Simulation summary

Compound	Space group	Theory	Result
NbFeOsAl	F-43m	r2SCAN	niobium 4d occupation number per atom 4.1; band center ε_4d − E_VBM of occupied Nb states -3.37 eV; iron 3d occupation number per atom 7.0; band center ε_3d − E_VBM of occupied Fe states -1.61 eV; osmium 5d occupation number per atom 7.1; band center ε_5d − E_VBM of occupied Os states -3.06 eV
Hf8Zr3	R-3m	r2SCAN	⟨q_Bader⟩(Hf) -0.09 e; ⟨q_Bader⟩(Zr) 0.25 e